At the r²SCAN level, Pd6Au3In in P21/m shows a net spin moment of 0.00 μB per atom.

At the r2SCANh level, LiTaO2 in P63/mmc shows a net spin moment of 0.00 μB per atom.

According to r²SCAN, Sr$_{2}$Rh$_{3}$Zn in R$\bar{3}$m has a net spin moment of 0.00 μB per atom.

According to r2SCAN+U+rVV10, magnesium chromite (MgCr$_{2}$O$_{4}$) in Fd$\bar{3}$m has a net spin moment of 0.00 μB per atom.

According to r²SCAN, Yb$_{2}$ZnSe$_{4}$ in Fd$\bar{3}$m has a net spin moment of 0.00 μB per atom.

At the r²SCAN level, AcIr$_{3}$Zn$_{2}$ in P6/mmm shows a net spin moment of 0.00 μB per atom.

At the r²SCAN level, triclinic UH8C6O6 in #2 shows a net spin moment of 0.00 μB per atom.

At the r²SCAN level, Zr$_{6}$N$_{5}$ in C2/m shows a net spin moment of 0.00 μB per atom.

At the r2SCAN+rVV10 level, Y$_{2}$PdSb$_{2}$ in P$\bar{4}$m2 shows a net spin moment of 0.00 μB per atom.

At the r2SCAN+rVV10 level, K$_{2}$SnP$_{2}$ in Ibam shows a net spin moment of 0.00 μB per atom.

At the r2SCAN+U level, chromium antimonate (CrSbO$_{4}$) in I4$_{1}$md shows a net spin moment of 0.00 μB per atom.

At the r²SCAN level, lanthanum yttriate (LaYO$_{3}$) in P3m1 shows a net spin moment of 0.00 μB per atom.

According to r2SCAN+rVV10, HfTa$_{5}$Mo$_{6}$ in Immm has a net spin moment of 0.00 μB per atom.

At the r²SCAN level, A15 Mo3Ge in Pm-3n shows a net spin moment of 0.00 μB per atom.

According to r²SCAN, SrAl2O4 in P63 has a net spin moment of 0.00 μB per atom.

According to r2SCAN+rVV10, ZnSnF$_{4}$ in P$\bar{1}$ has a net spin moment of 0.00 μB per atom.